Simulation summary

At the r²SCAN level, the nearest metal to an H on metal at an O vacancy holding one H (charge -1; with two electrons trapped on metals) in low-density a-InGaZnO4 model with ρ = 4.75 g·cm⁻³ (remark: such values missed their lab check; a learned potential made the glass; most sites may ionize in a larger cell; some sites include a lasting rearrangement of the glass; most sites are probably less stable than at charge +1) shows an arithmetic mean of the unsigned ⁷¹Ga quadrupole couplings C_Q (eQV_zz/h) at 16 such gallium sites of 16.9 MHz, a ⁷¹Ga QCC magnitude (C_Q), min. of 16 sites where the metal is Ga of 7.6 MHz, an absolute ⁷¹Ga C_Q (highest of 16 sites where that metal is Ga) of 30.3 MHz and a site-to-site variation (1σ) in the magnitude of the ⁷¹Ga nuclear quadrupole coupling constant C_Q among 16 gallium sites of 7.3 MHz.